Simulation summary

Formula; Case; Method; Remark; Root-mean-square width of the entire electron spin resonance spectrum arising from indium, gallium and hydrogen hyperfine interactions [mT]; Overall ESR hyperfine broadening from In, Ga and H nuclei (standard deviation σ, single dominant nucleus excluded) [mT]; Participation ratio (PR) of the spin density as a fraction of a roughly 170-atom cell
reduced-density amorphous InGaZnO4 (ρ = 5.24 g cm⁻³); "O vacancy (charge +1; the missing O was bonded to 2 Ga and 1 Zn; nearest metals Ga at 1.8 Å, Ga at 1.8 Å, Zn at 2.2 Å, Ga at 3.2 Å and In at 3.4 Å)"; LAK on r²SCAN geometries; "not checked against measurements; a learned potential made the glass; this form is never the stable one in HSE06"; 53.3; 18.9; 0.052